Calculated properties

1. Pt3Bi2Sb2 [P21/c]: r2SCAN meta-GGA n(Pt 5d) per atom summed over filled states 9.0, normalized first moment of the occupied Pt 5d projected density of states about E_F -3.71 eV, n(Bi 6s) per atom summed over filled states 1.9, normalized first moment of the occupied Bi 6s projected density of states about E_F -11.11 eV, n(Bi 6p) per atom summed over filled states 3.1, normalized first moment of the occupied Bi 6p projected density of states about E_F -3.42 eV
2. MgPtGe2 [Cmcm]: r2SCAN meta-GGA n(Pt 5d) per atom summed over filled states 9.0, normalized first moment of the occupied Pt 5d projected density of states about E_F -4.51 eV, n(Ge 4s) per atom summed over filled states 1.6, normalized first moment of the occupied Ge 4s projected density of states about E_F -8.90 eV, n(Ge 4p) per atom summed over filled states 3.0, normalized first moment of the occupied Ge 4p projected density of states about E_F -4.23 eV
3. Sc6AuGa5 [Cmmm]: r2SCAN meta-GGA n(Sc 3d) per atom summed over filled states 1.9, normalized first moment of the occupied Sc 3d projected density of states about E_F -2.08 eV, n(Au 5d) per atom summed over filled states 9.6, normalized first moment of the occupied Au 5d projected density of states about E_F -5.21 eV, n(Ga 4s) per atom summed over filled states 1.3, normalized first moment of the occupied Ga 4s projected density of states about E_F -6.72 eV
4. Rb2PbHfS4 [C2/c]: r2SCAN+rVV10 n(S 3p) per atom summed over filled states 4.9, occupied S 3p band center relative to the valence band maximum -2.13 eV
5. Hf3Zr3MnBi2 [P-62m]: r2SCAN meta-GGA n(Bi 6s) per atom summed over filled states 1.6, normalized first moment of the occupied Bi 6s projected density of states about E_F -11.96 eV, n(Bi 6p) per atom summed over filled states 3.6, normalized first moment of the occupied Bi 6p projected density of states about E_F -3.73 eV
6. CaIrF6·2H2O [P2_1/c]: r2SCAN meta-GGA n(Ir 5d) per atom summed over filled states 6.4, occupied Ir 5d band center relative to the valence band maximum -3.24 eV, n(O 2p) per atom summed over filled states 5.1, occupied O 2p band center relative to the valence band maximum -4.68 eV, n(H 1s) per atom summed over filled states 0.3, occupied H 1s band center relative to the valence band maximum -7.76 eV
7. CaIrCuGe2 [I-4m2]: r2SCAN meta-GGA n(Ir 5d) per atom summed over filled states 8.2, normalized first moment of the occupied Ir 5d projected density of states about E_F -3.06 eV, n(Cu 3d) per atom summed over filled states 9.7, normalized first moment of the occupied Cu 3d projected density of states about E_F -3.56 eV, n(Ge 4s) per atom summed over filled states 1.5, normalized first moment of the occupied Ge 4s projected density of states about E_F -9.39 eV
8. Ca2Pt4Ga3Al [P-4m2]: r2SCAN meta-GGA n(Pt 5d) per atom summed over filled states 9.1, normalized first moment of the occupied Pt 5d projected density of states about E_F -3.79 eV, n(Ga 4s) per atom summed over filled states 1.3, normalized first moment of the occupied Ga 4s projected density of states about E_F -6.94 eV, n(Ga 4p) per atom summed over filled states 2.4, normalized first moment of the occupied Ga 4p projected density of states about E_F -3.57 eV
9. VTe4Br [C2/c]: r2SCAN+rVV10 n(Br 4p) per atom summed over filled states 5.5, occupied Br 4p band center relative to the valence band maximum -2.39 eV
10. delafossite CoPdO2 [R-3m]: r2SCAN+U n(Co 3d) per atom summed over filled states 7.2, normalized first moment of the occupied Co 3d projected density of states about E_F -3.45 eV, n(Pd 4d) per atom summed over filled states 8.9, normalized first moment of the occupied Pd 4d projected density of states about E_F -2.77 eV, n(O 2p) per atom summed over filled states 4.9, normalized first moment of the occupied O 2p projected density of states about E_F -5.48 eV
11. ScMgRhSn [F-43m]: r2SCAN meta-GGA n(Sn 5p) per atom summed over filled states 3.5, occupied Sn 5p band center relative to the valence band maximum -3.39 eV
12. PdGeTe4 [Cmc2_1]: r2SCAN+rVV10 n(Pd 4d) per atom summed over filled states 9.1, normalized first moment of the occupied Pd 4d projected density of states about E_F -4.10 eV, n(Ge 4s) per atom summed over filled states 1.6, normalized first moment of the occupied Ge 4s projected density of states about E_F -9.00 eV, n(Ge 4p) per atom summed over filled states 2.4, n(Te 5s) per atom summed over filled states 1.9
13. Y2Ti2O7 [P2_1]: r2SCAN meta-GGA n(Y 4d) per atom summed over filled states 1.1, occupied Y 4d band center relative to the valence band maximum -2.56 eV, n(Ti 3d) per atom summed over filled states 2.0, occupied Ti 3d band center relative to the valence band maximum -2.87 eV, n(O 2p) per atom summed over filled states 4.9, occupied O 2p band center relative to the valence band maximum -1.97 eV
14. Y2Zn15Ga2 [R-3m]: r2SCAN meta-GGA n(Ga 4p) per atom summed over filled states 3.2, normalized first moment of the occupied Ga 4p projected density of states about E_F -4.01 eV
15. Zr2Ir2BiSb [Pm]: r2SCAN meta-GGA n(Bi 6p) per atom summed over filled states 3.5, occupied Bi 6p band center relative to the valence band maximum -3.35 eV, n(Sb 5s) per atom summed over filled states 1.5, occupied Sb 5s band center relative to the valence band maximum -10.07 eV, n(Sb 5p) per atom summed over filled states 3.5, occupied Sb 5p band center relative to the valence band maximum -3.55 eV
16. Ti2Co3Ni [R-3m]: r2SCAN meta-GGA n(Ti 3d) per atom summed over filled states 2.9, normalized first moment of the occupied Ti 3d projected density of states about E_F -2.18 eV, n(Co 3d) per atom summed over filled states 7.8, normalized first moment of the occupied Co 3d projected density of states about E_F -2.90 eV, n(Ni 3d) per atom summed over filled states 8.8, normalized first moment of the occupied Ni 3d projected density of states about E_F -2.41 eV
17. Fe3Co2Ga3 [R3m]: r2SCAN meta-GGA n(Ga 4p) per atom summed over filled states 2.6, normalized first moment of the occupied Ga 4p projected density of states about E_F -4.27 eV
18. Sc4Pd2CuAl [R-3m]: r2SCAN meta-GGA n(Al 3p) per atom summed over filled states 2.7, normalized first moment of the occupied Al 3p projected density of states about E_F -2.29 eV
19. NbNi3Si2 [C2/m]: r2SCAN meta-GGA n(Nb 4d) per atom summed over filled states 4.4, normalized first moment of the occupied Nb 4d projected density of states about E_F -2.69 eV, n(Ni 3d) per atom summed over filled states 8.9, normalized first moment of the occupied Ni 3d projected density of states about E_F -2.57 eV, n(Si 3p) per atom summed over filled states 3.0, normalized first moment of the occupied Si 3p projected density of states about E_F -4.46 eV
20. Gd3ZnAlS7 [P6_3]: r2SCAN meta-GGA n(Gd 5d) per atom summed over filled states 1.7, n(Gd 4f) per atom summed over filled states 7.1, occupied Gd 4f band center relative to the valence band maximum -4.43 eV, n(Zn 3d) per atom summed over filled states 10, occupied Zn 3d band center relative to the valence band maximum -6.64 eV, n(Al 3p) per atom summed over filled states 1.6
21. Zr3Co7Cu2 [R-3m]: r2SCAN meta-GGA n(Zr 4d) per atom summed over filled states 3.2, normalized first moment of the occupied Zr 4d projected density of states about E_F -2.55 eV, n(Co 3d) per atom summed over filled states 7.8, normalized first moment of the occupied Co 3d projected density of states about E_F -2.46 eV, n(Cu 3d) per atom summed over filled states 9.7, normalized first moment of the occupied Cu 3d projected density of states about E_F -3.68 eV
22. Ra2MgSb2 [Ibam]: r2SCAN+rVV10 n(Sb 5s) per atom summed over filled states 1.8, occupied Sb 5s band center relative to the valence band maximum -8.19 eV, n(Sb 5p) per atom summed over filled states 5.0, occupied Sb 5p band center relative to the valence band maximum -1.33 eV
23. Y3TeBr7 [Cm]: r2SCAN+rVV10 n(Y 4d) per atom summed over filled states 1.7, n(Te 5s) per atom summed over filled states 1.8, occupied Te 5s band center relative to the valence band maximum -9.12 eV, n(Te 5p) per atom summed over filled states 4.5, occupied Te 5p band center relative to the valence band maximum -0.44 eV, n(Br 4p) per atom summed over filled states 5.4
24. MgRhCu2 [F-43m]: r2SCAN meta-GGA n(Rh 4d) per atom summed over filled states 8.9, normalized first moment of the occupied Rh 4d projected density of states about E_F -2.13 eV, n(Cu 3d) per atom summed over filled states 9.8, normalized first moment of the occupied Cu 3d projected density of states about E_F -2.83 eV
25. Ba2AuIn4Ga3 [P-4m2]: r2SCAN meta-GGA n(In 5p) per atom summed over filled states 2.2, normalized first moment of the occupied In 5p projected density of states about E_F -3.04 eV, n(Ga 4s) per atom summed over filled states 1.2, normalized first moment of the occupied Ga 4s projected density of states about E_F -6.27 eV, n(Ga 4p) per atom summed over filled states 2.4, normalized first moment of the occupied Ga 4p projected density of states about E_F -2.80 eV
26. RhPdGe [Pnma]: r2SCAN meta-GGA n(Rh 4d) per atom summed over filled states 8.4, normalized first moment of the occupied Rh 4d projected density of states about E_F -2.62 eV, n(Pd 4d) per atom summed over filled states 9.3, normalized first moment of the occupied Pd 4d projected density of states about E_F -3.08 eV, n(Ge 4s) per atom summed over filled states 1.4, normalized first moment of the occupied Ge 4s projected density of states about E_F -9.60 eV
27. Y2Pd9Sb3 [C2/c]: r2SCAN meta-GGA n(Y 4d) per atom summed over filled states 1.9, normalized first moment of the occupied Y 4d projected density of states about E_F -2.87 eV, n(Pd 4d) per atom summed over filled states 9.4, normalized first moment of the occupied Pd 4d projected density of states about E_F -3.17 eV, n(Sb 5s) per atom summed over filled states 1.5, normalized first moment of the occupied Sb 5s projected density of states about E_F -10.61 eV
28. Ca4Bi3 [I-43d]: r2SCAN+rVV10 n(Bi 6s) per atom summed over filled states 1.8, normalized first moment of the occupied Bi 6s projected density of states about E_F -9.97 eV, n(Bi 6p) per atom summed over filled states 4.7, normalized first moment of the occupied Bi 6p projected density of states about E_F -1.35 eV
29. Ag4GeO4 [P-1]: r2SCAN meta-GGA n(O 2p) per atom summed over filled states 5.1, occupied O 2p band center relative to the valence band maximum -3.69 eV
30. Fe3Zn [Cmmm]: r2SCAN meta-GGA n(Fe 3d) per atom summed over filled states 6.8, normalized first moment of the occupied Fe 3d projected density of states about E_F -2.50 eV, n(Zn 3d) per atom summed over filled states 10, normalized first moment of the occupied Zn 3d projected density of states about E_F -7.71 eV
31. KNaRhF6 [P312]: r2SCAN meta-GGA n(K 3p) per atom summed over filled states 6.0, occupied K 3p band center relative to the valence band maximum -10.96 eV, n(Rh 4d) per atom summed over filled states 6.6, occupied Rh 4d band center relative to the valence band maximum -3.28 eV, n(F 2p) per atom summed over filled states 5.6, occupied F 2p band center relative to the valence band maximum -3.52 eV
32. Hf2TiRh4As4 [Pm]: r2SCAN meta-GGA n(Hf 5d) per atom summed over filled states 3.0, normalized first moment of the occupied Hf 5d projected density of states about E_F -3.06 eV, n(Ti 3d) per atom summed over filled states 2.9, normalized first moment of the occupied Ti 3d projected density of states about E_F -1.99 eV, n(Rh 4d) per atom summed over filled states 8.3, normalized first moment of the occupied Rh 4d projected density of states about E_F -3.05 eV